Relaxed structures from a DFT study of CH3CCH2 adsorbed on Al-terminated Ni2Al3(10-11)

They can include metastable forms and reference structures, such as a clean host or a free molecule. Learned potentials proposed many of the starting structures, and made any amorphous part.

A slab (Al60C3H5Ni30), relaxed in rev-vdW-DF2 with the first 50 atoms held:
98
Lattice="11.7163 0 0 -5.5533 10.3166 0 0 0 25" pbc="T T F"
Al 5.361 1.13 6
Al 1.908 3.193 6
Al -1.546 5.256 6
Al 6.716 7.32 6
Al 3.262 9.383 6
Al 2.685 0.572 6.107
Al 8.154 1.882 6.054
Al -0.769 2.635 6.107
Al 4.7 3.946 6.054
Al 7.493 4.698 6.107
Al 1.246 6.009 6.054
Al 4.039 6.762 6.107
Al -2.208 8.072 6.054
Al 0.585 8.825 6.107
Al 6.055 10.136 6.054
Ni 9.837 0.777 7.418
Ni 6.383 2.841 7.418
Ni 2.929 4.904 7.418
Ni -0.524 6.967 7.418
Ni -3.978 9.031 7.418
Ni 7.162 0.221 7.528
Ni 3.708 2.284 7.528
Ni 0.254 4.348 7.528
Ni -3.2 6.411 7.528
Ni 5.063 8.474 7.528
Al 2.598 0.427 8.839
Al -0.856 2.49 8.839
Al 7.407 4.553 8.839
Al 3.953 6.617 8.839
Al 0.499 8.68 8.839
Al 5.391 1.179 8.892
Al 8.184 1.932 8.946
Al 1.937 3.243 8.892
Al 4.73 3.995 8.946
Al -1.517 5.306 8.892
Al 1.276 6.059 8.946
Al 6.746 7.369 8.892
Al -2.178 8.122 8.946
Al 3.292 9.433 8.892
Al 6.085 10.185 8.946
Ni 7.074 0.074 10.257
Ni 3.62 2.138 10.257
Ni 0.166 4.201 10.257
Ni -3.287 6.264 10.257
Ni 4.975 8.328 10.257
Ni 0.945 1.582 10.366
Ni 9.207 3.645 10.366
Ni 5.753 5.708 10.366
Ni 2.299 7.771 10.366
Ni -1.155 9.835 10.366
Al 8.107 1.791 11.628
Al 1.212 5.913 11.65
Al -2.255 8.002 11.649
Al 5.999 10.037 11.62
Al -0.853 2.506 11.687
Al 4.644 3.857 11.652
Al 7.43 4.585 11.693
Al 3.956 6.627 11.727
Al 0.509 8.71 11.727
Al 2.627 0.475 11.755
Al 5.419 1.234 11.754
Al 1.952 3.261 11.828
Al -1.483 5.356 11.755
Al 6.77 7.402 11.764
Al 3.31 9.463 11.761
Ni 0.795 1.372 13.128
Ni 9.852 0.849 13.239
Ni 6.48 2.937 13.188
Ni 9.125 3.474 13.154
Ni 5.658 5.531 13.195
Ni 2.178 7.589 13.201
Ni 3.002 4.925 13.329
Ni -0.462 7.047 13.271
Ni -3.952 9.08 13.254
Ni -1.28 9.7 13.264
Al 8.016 1.681 14.431
Al -0.744 2.651 14.438
Al 1.117 5.738 14.441
Al -2.369 7.781 14.421
Al 5.86 9.861 14.392
Al 5.402 1.164 14.459
Al 4.668 3.724 14.457
Al 7.56 4.749 14.455
Al -1.524 5.217 14.452
Al 4.06 6.816 14.483
Al 6.695 7.29 14.478
Al 0.588 8.874 14.513
Al 3.207 9.383 14.461
Al 2.567 0.493 14.568
Al 1.848 3.131 14.584
C 2.813 1.933 15.935
C 4.282 2.314 15.996
H 4.925 1.588 16.567
H 4.481 3.235 16.619
H 1.083 1.497 17.221
C 2.147 1.781 17.301
H 2.649 1.01 17.917
H 2.187 2.725 17.878

A slab (Al60C3H5Ni30), relaxed in rev-vdW-DF2 with the first 50 atoms held:
98
Lattice="11.7163 0 0 -5.5533 10.3166 0 0 0 25" pbc="T T F"
Al 5.361 1.13 6
Al 1.908 3.193 6
Al -1.546 5.256 6
Al 6.716 7.32 6
Al 3.262 9.383 6
Al 2.685 0.572 6.107
Al 8.154 1.882 6.054
Al -0.769 2.635 6.107
Al 4.7 3.946 6.054
Al 7.493 4.698 6.107
Al 1.246 6.009 6.054
Al 4.039 6.762 6.107
Al -2.208 8.072 6.054
Al 0.585 8.825 6.107
Al 6.055 10.136 6.054
Ni 9.837 0.777 7.418
Ni 6.383 2.841 7.418
Ni 2.929 4.904 7.418
Ni -0.524 6.967 7.418
Ni -3.978 9.031 7.418
Ni 7.162 0.221 7.528
Ni 3.708 2.284 7.528
Ni 0.254 4.348 7.528
Ni -3.2 6.411 7.528
Ni 5.063 8.474 7.528
Al 2.598 0.427 8.839
Al -0.856 2.49 8.839
Al 7.407 4.553 8.839
Al 3.953 6.617 8.839
Al 0.499 8.68 8.839
Al 5.391 1.179 8.892
Al 8.184 1.932 8.946
Al 1.937 3.243 8.892
Al 4.73 3.995 8.946
Al -1.517 5.306 8.892
Al 1.276 6.059 8.946
Al 6.746 7.369 8.892
Al -2.178 8.122 8.946
Al 3.292 9.433 8.892
Al 6.085 10.185 8.946
Ni 7.074 0.074 10.257
Ni 3.62 2.138 10.257
Ni 0.166 4.201 10.257
Ni -3.287 6.264 10.257
Ni 4.975 8.328 10.257
Ni 0.945 1.582 10.366
Ni 9.207 3.645 10.366
Ni 5.753 5.708 10.366
Ni 2.299 7.771 10.366
Ni -1.155 9.835 10.366
Al 8.095 1.791 11.649
Al 1.208 5.908 11.65
Al -2.254 7.996 11.642
Al 6.011 10.039 11.632
Al 2.625 0.465 11.736
Al 5.423 1.246 11.714
Al -0.847 2.51 11.695
Al 4.629 3.854 11.704
Al 7.411 4.567 11.695
Al 3.963 6.624 11.711
Al 0.516 8.722 11.729
Al 3.319 9.47 11.749
Al 1.955 3.264 11.832
Al -1.489 5.352 11.752
Al 6.778 7.406 11.779
Ni 0.819 1.385 13.143
Ni 9.859 0.851 13.24
Ni 9.116 3.478 13.15
Ni 5.663 5.545 13.211
Ni 2.193 7.603 13.155
Ni -1.271 9.655 13.224
Ni 6.434 2.939 13.258
Ni 3.006 4.959 13.294
Ni -0.462 7.03 13.255
Ni -3.918 9.127 13.298
Al 5.499 1.046 14.364
Al -0.762 2.629 14.45
Al 7.587 4.795 14.444
Al -1.47 5.19 14.45
Al -2.372 7.749 14.412
Al 3.17 9.411 14.438
Al 5.874 9.886 14.408
Al 2.724 0.654 14.52
Al 8.052 1.731 14.465
Al 1.164 5.804 14.453
Al 4.052 6.843 14.464
Al 6.691 7.324 14.485
Al 0.582 8.799 14.52
Al 1.802 3.203 14.583
Al 4.683 3.839 14.641
C 2.818 2.112 15.95
C 4.068 2.928 16.326
H 4.856 2.332 16.834
H 1.12 1.081 16.936
H 3.776 3.715 17.057
C 2.064 1.602 17.184
H 2.68 0.901 17.779
H 1.803 2.442 17.856

A slab (Al60C3H5Ni30), relaxed in rev-vdW-DF2 with the first 50 atoms held:
98
Lattice="11.7163 0 0 -5.5533 10.3166 0 0 0 25" pbc="T T F"
Al 5.361 1.13 6
Al 1.908 3.193 6
Al -1.546 5.256 6
Al 6.716 7.32 6
Al 3.262 9.383 6
Al 2.685 0.572 6.107
Al 8.154 1.882 6.054
Al -0.769 2.635 6.107
Al 4.7 3.946 6.054
Al 7.493 4.698 6.107
Al 1.246 6.009 6.054
Al 4.039 6.762 6.107
Al -2.208 8.072 6.054
Al 0.585 8.825 6.107
Al 6.055 10.136 6.054
Ni 9.837 0.777 7.418
Ni 6.383 2.841 7.418
Ni 2.929 4.904 7.418
Ni -0.524 6.967 7.418
Ni -3.978 9.031 7.418
Ni 7.162 0.221 7.528
Ni 3.708 2.284 7.528
Ni 0.254 4.348 7.528
Ni -3.2 6.411 7.528
Ni 5.063 8.474 7.528
Al 2.598 0.427 8.839
Al -0.856 2.49 8.839
Al 7.407 4.553 8.839
Al 3.953 6.617 8.839
Al 0.499 8.68 8.839
Al 5.391 1.179 8.892
Al 8.184 1.932 8.946
Al 1.937 3.243 8.892
Al 4.73 3.995 8.946
Al -1.517 5.306 8.892
Al 1.276 6.059 8.946
Al 6.746 7.369 8.892
Al -2.178 8.122 8.946
Al 3.292 9.433 8.892
Al 6.085 10.185 8.946
Ni 7.074 0.074 10.257
Ni 3.62 2.138 10.257
Ni 0.166 4.201 10.257
Ni -3.287 6.264 10.257
Ni 4.975 8.328 10.257
Ni 0.945 1.582 10.366
Ni 9.207 3.645 10.366
Ni 5.753 5.708 10.366
Ni 2.299 7.771 10.366
Ni -1.155 9.835 10.366
Al 8.11 1.797 11.63
Al 4.653 3.866 11.638
Al 1.192 5.919 11.631
Al -2.256 7.993 11.638
Al 6.001 10.057 11.63
Al 2.604 0.451 11.717
Al 7.425 4.57 11.717
Al 3.976 6.633 11.705
Al 0.502 8.709 11.705
Al 5.416 1.222 11.765
Al -0.819 2.552 11.779
Al 1.97 3.278 11.782
Al -1.501 5.351 11.782
Al 6.771 7.412 11.765
Al 3.305 9.454 11.756
Ni 9.839 0.78 13.213
Ni 0.797 1.41 13.226
Ni 9.125 3.433 13.227
Ni 2.978 5.001 13.232
Ni 5.674 5.509 13.203
Ni -0.464 7.057 13.231
Ni 2.191 7.59 13.177
Ni -1.292 9.671 13.203
Ni 6.406 2.938 13.273
Ni -3.903 9.097 13.273
Al 7.936 1.565 14.381
Al 4.469 3.678 14.419
Al 1.13 5.817 14.409
Al -2.333 7.744 14.421
Al 5.88 9.794 14.381
Al 2.673 0.683 14.483
Al 5.305 1.129 14.468
Al 1.76 3.272 14.498
Al 7.595 4.739 14.485
Al -1.411 5.166 14.498
Al 4.098 6.806 14.453
Al 6.743 7.269 14.468
Al 0.597 8.899 14.453
Al 3.229 9.328 14.482
Al -0.949 2.335 14.652
C 0.301 4.436 15.705
C -0.423 3.221 16.34
H 1.407 6.295 16.481
C 0.859 5.374 16.816
H 0.259 2.624 16.976
H -1.275 3.537 16.974
H 1.584 4.835 17.449
H 0.038 5.756 17.447

A slab (Al60C3H5Ni30), relaxed in rev-vdW-DF2 with the first 50 atoms held:
98
Lattice="11.7163 0 0 -5.5533 10.3166 0 0 0 25" pbc="T T F"
Al 5.361 1.13 6
Al 1.908 3.193 6
Al -1.546 5.256 6
Al 6.716 7.32 6
Al 3.262 9.383 6
Al 2.685 0.572 6.107
Al 8.154 1.882 6.054
Al -0.769 2.635 6.107
Al 4.7 3.946 6.054
Al 7.493 4.698 6.107
Al 1.246 6.009 6.054
Al 4.039 6.762 6.107
Al -2.208 8.072 6.054
Al 0.585 8.825 6.107
Al 6.055 10.136 6.054
Ni 9.837 0.777 7.418
Ni 6.383 2.841 7.418
Ni 2.929 4.904 7.418
Ni -0.524 6.967 7.418
Ni -3.978 9.031 7.418
Ni 7.162 0.221 7.528
Ni 3.708 2.284 7.528
Ni 0.254 4.348 7.528
Ni -3.2 6.411 7.528
Ni 5.063 8.474 7.528
Al 2.598 0.427 8.839
Al -0.856 2.49 8.839
Al 7.407 4.553 8.839
Al 3.953 6.617 8.839
Al 0.499 8.68 8.839
Al 5.391 1.179 8.892
Al 8.184 1.932 8.946
Al 1.937 3.243 8.892
Al 4.73 3.995 8.946
Al -1.517 5.306 8.892
Al 1.276 6.059 8.946
Al 6.746 7.369 8.892
Al -2.178 8.122 8.946
Al 3.292 9.433 8.892
Al 6.085 10.185 8.946
Ni 7.074 0.074 10.257
Ni 3.62 2.138 10.257
Ni 0.166 4.201 10.257
Ni -3.287 6.264 10.257
Ni 4.975 8.328 10.257
Ni 0.945 1.582 10.366
Ni 9.207 3.645 10.366
Ni 5.753 5.708 10.366
Ni 2.299 7.771 10.366
Ni -1.155 9.835 10.366
Al 8.107 1.792 11.636
Al 4.628 3.861 11.649
Al -2.259 7.982 11.631
Al 6.005 10.055 11.648
Al 2.616 0.456 11.721
Al -0.842 2.514 11.721
Al 7.421 4.574 11.696
Al -1.478 5.352 11.736
Al 1.205 5.917 11.661
Al 3.953 6.633 11.717
Al 0.517 8.693 11.702
Al 5.417 1.223 11.751
Al 1.935 3.276 11.841
Al 6.767 7.407 11.755
Al 3.317 9.469 11.776
Ni 5.669 5.552 13.132
Ni -1.259 9.649 13.147
Ni 0.842 1.407 13.221
Ni 6.429 2.923 13.232
Ni 9.091 3.454 13.177
Ni -0.467 7.055 13.239
Ni 2.183 7.585 13.239
Ni -3.936 9.071 13.235
Ni 9.883 0.859 13.301
Ni 2.971 4.974 13.293
Al 5.223 1.185 14.435
Al 7.946 1.598 14.415
Al -1.538 5.231 14.404
Al -2.327 7.814 14.421
Al 5.914 9.858 14.431
Al 2.672 0.456 14.507
Al -0.722 2.722 14.46
Al 4.663 3.835 14.465
Al 7.528 4.728 14.467
Al 1.068 5.717 14.466
Al 4.087 6.792 14.483
Al 6.737 7.267 14.466
Al 0.599 8.925 14.462
Al 3.252 9.354 14.488
Al 2.172 3.007 14.605
C -0.054 4.334 15.711
C 1.18 3.56 16.256
H -1.805 5.459 16.643
H 0.87 2.7 16.884
H 1.804 4.211 16.903
C -0.9 4.864 16.9
H -1.263 4.021 17.514
H -0.284 5.519 17.542

A slab (Al60C3H5Ni30), relaxed in rev-vdW-DF2 with the first 50 atoms held:
98
Lattice="11.7163 0 0 -5.5533 10.3166 0 0 0 25" pbc="T T F"
Al 5.361 1.13 6
Al 1.908 3.193 6
Al -1.546 5.256 6
Al 6.716 7.32 6
Al 3.262 9.383 6
Al 2.685 0.572 6.107
Al 8.154 1.882 6.054
Al -0.769 2.635 6.107
Al 4.7 3.946 6.054
Al 7.493 4.698 6.107
Al 1.246 6.009 6.054
Al 4.039 6.762 6.107
Al -2.208 8.072 6.054
Al 0.585 8.825 6.107
Al 6.055 10.136 6.054
Ni 9.837 0.777 7.418
Ni 6.383 2.841 7.418
Ni 2.929 4.904 7.418
Ni -0.524 6.967 7.418
Ni -3.978 9.031 7.418
Ni 7.162 0.221 7.528
Ni 3.708 2.284 7.528
Ni 0.254 4.348 7.528
Ni -3.2 6.411 7.528
Ni 5.063 8.474 7.528
Al 2.598 0.427 8.839
Al -0.856 2.49 8.839
Al 7.407 4.553 8.839
Al 3.953 6.617 8.839
Al 0.499 8.68 8.839
Al 5.391 1.179 8.892
Al 8.184 1.932 8.946
Al 1.937 3.243 8.892
Al 4.73 3.995 8.946
Al -1.517 5.306 8.892
Al 1.276 6.059 8.946
Al 6.746 7.369 8.892
Al -2.178 8.122 8.946
Al 3.292 9.433 8.892
Al 6.085 10.185 8.946
Ni 7.074 0.074 10.257
Ni 3.62 2.138 10.257
Ni 0.166 4.201 10.257
Ni -3.287 6.264 10.257
Ni 4.975 8.328 10.257
Ni 0.945 1.582 10.366
Ni 9.207 3.645 10.366
Ni 5.753 5.708 10.366
Ni 2.299 7.771 10.366
Ni -1.155 9.835 10.366
Al -2.256 7.984 11.626
Al 6 10.034 11.622
Al 2.618 0.446 11.696
Al 8.114 1.805 11.655
Al -0.838 2.517 11.717
Al 4.634 3.862 11.654
Al 7.425 4.572 11.724
Al 1.172 5.921 11.683
Al 3.955 6.621 11.719
Al 0.518 8.716 11.694
Al 5.421 1.231 11.755
Al 1.949 3.29 11.763
Al -1.496 5.338 11.819
Al 6.769 7.398 11.757
Al 3.314 9.468 11.77
Ni 0.84 1.357 13.125
Ni 5.648 5.515 13.192
Ni -0.475 7.101 13.188
Ni 2.196 7.607 13.193
Ni -3.921 9.081 13.236
Ni -1.267 9.688 13.151
Ni 9.879 0.835 13.271
Ni 6.418 2.929 13.276
Ni 9.151 3.465 13.269
Ni 2.916 4.974 13.319
Al 7.977 1.608 14.428
Al -2.313 7.852 14.413
Al 5.906 9.828 14.397
Al 2.678 0.577 14.474
Al 5.302 1.135 14.453
Al -0.71 2.569 14.464
Al 1.889 3.104 14.462
Al 4.53 3.727 14.458
Al 7.528 4.724 14.502
Al 4.088 6.816 14.473
Al 6.747 7.27 14.455
Al 0.594 8.902 14.451
Al 3.245 9.355 14.483
Al -1.565 5.313 14.585
Al 1.12 5.929 14.562
C -0.05 5.011 15.921
C 0.294 3.532 16.028
H 1.282 3.329 16.535
H -0.376 2.973 16.735
H -0.467 6.772 17.174
C -0.205 5.704 17.275
H -1.001 5.231 17.881
H 0.726 5.648 17.871
